Simulation summary

DFT (PBEsol) run on SnZrCo6Ge5 (space group P-6m2) finished: density of states within about 0.4 eV of the Fermi level = 0.767 states/eV per atom
DFT (PBEsol) run on Al3Co3MoTi (space group R-3m) finished: volume = 12.8 Å³ per atom
r2SCAN meta-GGA run on In2TeS (space group Fmmm), uniaxial strain ε = -1.6% along [001] finished: longest distance from S to its first shell of neighbours = 2.503 Å, mean transverse strain = 0.409 %
PET-OMat-S (machine-learned potential) run on SnGeSe2 (space group R-3m) finished: volume = 25.2 Å³ per atom